Simulation summary

Within PBE, Fe3Si (Pm-3m) (on the lattice of Fe3Ge) is found to have a magnetization M of 1.6 μB per atom. As measured, unstrained Fe3Si (DO3, Fm-3m) has a saturation moment per atom of 1.2 μB (extrapolated to 0 K).
Fe4CoNi (Amm2) was studied in PBE, where its magnetization M equals 2.2 μB per atom.
Within PBEsol, Al₄Tb (#74) ((001) plane strained biaxially by -1%) is found to have a magnetization M of 1.2 μB per atom.
NiPS₃ (nickel phosphorus trisulfide) (#12) (sheared by +2.25% between the [100] and [010] axes) was studied in PBE+D3(BJ), where its magnetization M equals 0.0 μB per atom.
Within PBEsol, L10 MnPt (+3% [001] uniaxial strain, lateral dimensions fixed) is found to have a magnetization M of 0.0 μB per atom.
Within mBJ, BiCoTi (#216) (constrained to the ZrCoBi lattice) (remark: doubtful) is found to have a magnetization M of 0.0 μB per atom.
Within PBE, VTaO₄ (#65) is found to have a magnetization M of 0.3 μB per atom.
Within PBEsol, Co₂Fe₂Mn (#44) (uniaxial strain ε = -1% along [100]) (remark: doubtful) is found to have a magnetization M of 0.4 μB per atom.
Fe2Ni5 (C2/m) (+1.5% biaxial strain in the (001) plane) was studied in PBEsol, where its magnetization M equals 1.2 μB per atom.
Within r2SCAN, RbCuScN2 (P-4m2) (+3% uniaxial strain along [100]) is found to have a magnetization M of 0.2 μB per atom.
Within PBE, Mn₃Ta₃Sb₂ (#25) ((010) plane strained biaxially by +1.2%) is found to have a magnetization M of 0.7 μB per atom.
Within PBE, MnFePtNi9 (P4mm) (-1.6% biaxial strain in the (110) plane) is found to have a magnetization M of 1.0 μB per atom.
Within PBE, SnZnNiCo (#99) is found to have a magnetization M of 0.2 μB per atom.
Al₂Au₃Co₃ (#69) was studied in PW91, where its magnetization M equals 0.3 μB per atom.
Ta3VSe8 (P3m1) was studied in HSEsol, where its magnetization M equals 0.2 μB per atom.
wolframite-type nickel tungstate (magnetic ordering: ferromagnetic) was studied in LDA+U, where its magnetization M equals 0.3 μB per atom.